First-principles data

Calculations on an O atom (neighbours Zn at 1.96 Å (which has 4 O), In at 2.05 Å (6 O), In at 2.07 Å (6 O)) in reduced-density amorphous InGaZnO4 (ρ = 5.53 g cm⁻³) (defect-free, melt-quenched sample 8, broadened by 1 eV, energy scale aligned to the experimental peak of ZnO) with r2SCAN with a full core hole (remark: such values missed their lab check; a learned potential made the glass) yield an O K-edge absorption onset at a cross section of 0.25 Mb of 531.29 eV, a center of mass of the O K-edge XAS spectrum between 528 and 548 eV of 538.30 eV, a position of the 1st of 3 absorption peaks at the O K edge of 533.6 eV, an E_peak (O K-edge XAS, 2nd of 3 peaks) of 538.2 eV and an oxygen K-edge NEXAFS peak position (3rd peak out of 3) of 540.4 eV.
Calculations on one impact of a neutral 25 eV Ar atom on H/Si(100)-(2×1) at 1 ML, one H on every dimer atom, with 6.8 per nm² of the H exchanged for Cl (incidence ⊥ surface, Cl 1.95 Å off the incident axis at height 1.9 Å, Si 1.23 Å off it at depth 2.5 Å, slab T = 0 K, depth from the top host atom (+ below, − above)) with r2SCAN molecular dynamics (remark: one trajectory, not a mean) yield a potential energy change ΔV at 39.2 fs along the trajectory of 2.01 eV, a potential energy change ΔV at 45.9 fs along the trajectory of 1.70 eV, a potential energy change ΔV at 66.5 fs along the trajectory of 14.05 eV, a potential energy change ΔV at 118.3 fs along the trajectory of 17.06 eV, a potential energy change ΔV at 328.3 fs along the trajectory of 15.05 eV and a potential energy change ΔV at 487.3 fs along the trajectory of 11.47 eV.
With r2SCAN with HSE06 band edges, we obtain for Ni_{Mg} in ordered Mg0.5Zn0.5O (Pmc21) (ordered phase of the alloy, optimal growth conditions for incorporation, chemical potentials of 0 eV (Ni) and -3.41 eV (Mg) relative to their elemental references) (remark: the host itself is unstable; the chemical potentials are unsure; not checked against measurements) an E_f(q = +1, E_F = E_VBM) of -1.20 eV, an E_f(q = 0, E_F = E_VBM) of 0.70 eV, an E_f(q = -1, E_F = E_VBM) of 5.23 eV and a defect formation energy at mid-gap of 0.70 eV.
With transition-state theory on RPBE//r2SCAN+rVV10, we obtain for the etch step (*N)(*O)2SiF + HF(g) → (*O)2SiF2 + *NH (HF breaking the Si-N back bond) on NH2/OH/NH-terminated a-Si2N2O (1.7, 3.4 and 3.4 groups/nm², respectively) (at the Si initially bonded to F (1.59 Å), O (1.62 Å), O (1.62 Å) and N (1.70 Å), breaking its 1.70 Å bond, 1.18 nm² cell) (remark: r2SCAN+rVV10 missed its lab check on barriers; its edge-sharing tetrahedra may be unusually reactive; one patch of a glass that a learned potential made; one site of one small amorphous model; the surface is metastable, as it has a lower form) a log10 of the rate of passage through the TS in s⁻¹ per free site from the gas-phase reactant at 1 Torr and 250 °C of -7.6, a log10 of the rate of passage through the TS in s⁻¹ per free site from the gas-phase reactant at 1 Torr and 600 °C of -3.4, a log10 of the rate constant in s⁻¹ for reaction from the adsorbed state at 25 °C of -12.6, a log10 of the rate constant in s⁻¹ for reaction from the adsorbed state at 250 °C of -1.7 and a log10 of the rate constant in s⁻¹ for reaction from the adsorbed state at 600 °C of 4.2.